Computed values

- Al$_2$Au$_2$Dy [P4/nmm]: r²SCAN shear elastic modulus 39.0 GPa, E 105 GPa, Poisson ratio 0.35, mass density 10.5 g/cm3, bulk modulus under hydrostatic loading 114 GPa, elastic anisotropy index Aᵁ 0.16